First-principles data

| Crystal | Symmetry | Case | expt. | Functional | Remark | Result |
|---|---|---|---|---|---|---|
| ErFe₂B₂C | I4/mmm | - | - | r²SCAN | - | density 7.80 g/cm³; energy above competing phases 61 meV/atom; states at Fermi level 0.33 per eV per atom |
| ScZrS₂ | P6₃/mmc | - | - | PBEsol | - | computed band gap 0.00 eV |
| Zr2Se3S3 | Pm | - | - | TASK | - | computed excess of the least direct gap over the band gap in TASK 0.10 eV |
| stannite-type Cu₂ZnSiTe₄ | - | temperature: 300 | - | derived from AMSET without the carriers' screening of phonons (r2SCAN's bands fitted to HSE06's, with spin-orbit coupling), and from the phonons' Boltzmann equation (r2SCAN+rVV10) | - | peak figure of merit with holes at 600 K for the lattice scaled from 300 K 0.36 |
| Zn₄B₆O₁₃ | I4̄3m | - | band gap = 5.8 eV | r²SCAN | - | computed least direct gap 4.26 eV |
| TaNbO3F3 | Cc | - | - | r²SCAN | - | root-mean-square Fermi velocity 3.96 10⁵ m/s |
| (100) CdZnAs₄ surface | F222 | - | - | r2SCAN+rVV10 | may be polar | surface energy 1.00 J/m² |
| Na₂Sb₅O₁₂ | R3 | - | - | r2SCAN, for the best-conducting or the mean polarisation | - | photon energy at which transitions between bands give an ε2 of 1 for the best-conducting or the mean polarisation 1.48 eV; energy of the lowest plasmon for the best-conducting or the mean polarisation 0.32 eV |
| LuV(BO₃)₂ | R3̄ | - | - | r2SCAN+U | the magnetic order is undecided | largest atomic moment 1.59 μB; magnetisation 0.23 T; lead of parallel spins over the best other order 0.0 meV per magnetic atom |
| Cu₂SeS | P4̄m2 | spin-orbit: if heavy | - | r²SCAN | - | phonon-limited resistivity at 300 K along the best direction in r2SCAN, with any correction for spin-orbit coupling 20.25 μΩ cm; ratio of the highest to the lowest resistivity by direction in r2SCAN, with any correction for spin-orbit coupling 1.37; phonon-limited resistivity at 77 K by Ziman's formula 4.01 μΩ cm; rise of the phonon-limited resistivity with temperature at 300 K in r2SCAN, with any correction for spin-orbit coupling 0.360 % per K; Drude lifetime of the electrons at 300 K in r2SCAN, with any correction for spin-orbit coupling 8.0 fs; plasma energy in r2SCAN, with any correction for spin-orbit coupling 5.23 eV |
| La₂Si₂O₇ | C2/m | - | - | r²SCAN | - | formation energy -3.43 eV per atom |
| Nb2I5Br | Pmmn | - | - | r2SCAN+rVV10 | - | volume 35.1 Å³ per atom |
| TiCuB | Cmcm | - | - | r²SCAN | - | shear modulus 138 GPa; Young's modulus 335 GPa |
| Y2Tc3Ru | P63/mmc | (10-10) surface | - | r²SCAN | - | work function 2.97 eV |
| Sc3B4O | Imm2 | - | - | r²SCAN | - | resistivity at 300 K of a square wire 8 nm wide in r2SCAN, with any correction for spin-orbit coupling 22.7 μΩ cm; Drude lifetime of the electrons at 300 K in r2SCAN, with any correction for spin-orbit coupling 17.7 fs; phonon-limited resistivity at 77 K by Ziman's formula in r2SCAN, with any correction for spin-orbit coupling 1.36 μΩ cm; plasma energy in r2SCAN, with any correction for spin-orbit coupling 3.46 eV; rise of the phonon-limited resistivity with temperature at 300 K 0.477 % per K; ratio of the highest to the lowest resistivity by direction in r2SCAN, with any correction for spin-orbit coupling 39.99 |
| Hg₂SnS₂Br₂ | P2₁/c | - | - | r2SCAN+rVV10 with independent particles and HSE06's gap, at 589 nm | - | birefringence at 589 nm, if that lies below the direct gap 0.088; refractive index at 589 nm, if that lies below the direct gap 2.66 |
| CsCuHg₅As₄Te₄Se₈ | I4̄ | - | - | an optimally tuned hybrid with spin-orbit coupling | - | computed band gap 1.87 eV |
| ZnGa₂SnP₄ | I4̄ | - | - | HSE06+D3 | - | formation energy -0.37 eV per atom |
| CoGa₃ | P4₂/mnm | - | - | r²SCAN | - | bulk modulus 114 GPa |
| In₄GaN₅ | Pna2₁ | - | - | r2SCAN+rVV10 | - | formation energy -0.25 eV per atom |
| ScTi₂N₃ | P3̄m1 | spin-orbit: if heavy | - | r²SCAN | - | phonon-limited resistivity at 300 K along the best direction in r2SCAN, with any correction for spin-orbit coupling 24.11 μΩ cm; ratio of the highest to the lowest resistivity by direction in r2SCAN, with any correction for spin-orbit coupling 1.55; phonon-limited resistivity at 77 K by Ziman's formula in r2SCAN, with any correction for spin-orbit coupling 2.06 μΩ cm; rise of the phonon-limited resistivity with temperature at 300 K in r2SCAN, with any correction for spin-orbit coupling 0.448 % per K; Drude lifetime of the electrons at 300 K 6.8 fs; plasma energy in r2SCAN 5.12 eV |
| (001) Cu₂In₆O₅Br₅ surface | Pmmn | - | - | r²SCAN | - | surface energy 0.03 J/m² |
| CsGd₂AgS₄ | Cmcm | - | - | Boltzmann equation in r2SCAN+rVV10 | - | share of the lattice thermal conductivity that is tunnelling between modes at 300 K by the Boltzmann equation in r2SCAN 5.56 %; mean width of the phonons, as a share of their frequency, at 300 K by the Boltzmann equation in r2SCAN 2.43 % |
| Ti₃CrC₄ | P6₃/mmc | - | - | r²SCAN | - | formation energy -0.72 eV per atom |